{"formula": "As3Ga5NP", "sg": "Imm2", "xc": "DFT-HSE06", "V/N [Å³/atom]": 19.7}
{"formula": "Ba2PdCu3Sb4", "sg": "C222", "case": "Ge substituting for Sb (site 2 of 3), 1 in 12", "xc": "DFT-PBEsol", "substitution energy E_sub [eV]": 0.27}
{"formula": "CeAg2In", "sg": "Fm-3m", "case": "Pb substituting for In, 1 in 8", "xc": "DFT-PBEsol", "a-axis lattice constant [angstrom]": 7.015, "average distance from the impurity site to the 8 nearest atoms [angstrom]": 3.121, "change in average atomic volume [%]": 0.519}
{"formula": "CdHgSTe", "sg": "I212121", "xc": "TASK", "calculated widest gap in the density of states around EF [eV]": 0.800, "calculated E_LUMO − E_HOMO [eV]": 0.800}
{"formula": "ScPdCuSn", "sg": "F-43m", "case": "(110) surface, 9.1 Å film", "xc": "HSEsol", "work function Φ [eV]": 4.22}
{"formula": "CoPSe(001) slab", "sg": "Pbca", "case": "16.6 Å thick film", "xc": "HSE12", "CBM depth below vacuum [eV]": 4.04}
{"formula": "MoNi4Si4Ti3", "sg": "Pm", "case": "point defect Ti_Ni[0] (site 1 of 4), 24-site supercell, all Δμ = 0 relative to the elemental phases", "xc": "SCAN", "remark": "doubtful: it includes the strain energy of another functional's geometry", "formation enthalpy [eV]": 1.52}
{"formula": "AsPSr2Zn(100) slab", "sg": "Cmc21", "case": "4.2 Å thick film", "xc": "DFT-PBEsol", "CBM depth below vacuum [eV]": 2.50}
{"formula": "MgTiZn2(110) slab", "sg": "Fm-3m", "case": "4.5 Å thick film", "xc": "DFT (LDA)", "DOS within ~0.2 eV of EF [states/eV per atom]": 1.093}
{"formula": "Ga6P2AsSb3", "sg": "P3m1", "case": "Si substituting for Sb (site 2 of 3), 1 in 9", "xc": "DFT (LDA)", "remark": "doubtful: it includes the strain energy of another functional's geometry", "substitution energy E_sub [eV]": 0.40}
{"formula": "As4Ga5InN2", "sg": "Pm", "case": "point defect Se_As (site 3 of 4), on 1 of 8 sublattice sites", "xc": "DFT-PBEsol", "substitution energy E_sub [eV]": -0.39}
{"formula": "AgCuSb", "sg": "I4/mmm", "case": "(100) surface, 4.2 Å film", "xc": "DFT-PBEsol", "work function Φ [eV]": 4.17}
{"formula": "Se2TeZn3(100) slab", "sg": "I-4m2", "case": "6.1 Å thick film", "xc": "DFT (LDA)", "valence band maximum below the vacuum level [eV]": 5.46}
{"formula": "ordered Zr0.75Ti0.25Rh", "sg": "P4/mmm", "case": "point defect Ta_Zr (12-fold site), on 1 of 12 sublattice sites", "xc": "DFT-r2SCAN", "remark": "doubtful", "substitution energy E_sub [eV]": 0.84}
{"formula": "Ni2SbSc", "sg": "P63/mmc", "xc": "DFT-r2SCAN", "V/N [Å³/atom]": 15.7}
{"formula": "Sc2RhGeSi", "sg": "C2/m", "xc": "DFT-PBEsol", "Debye temperature from elastic wave velocities [K]": 458.6}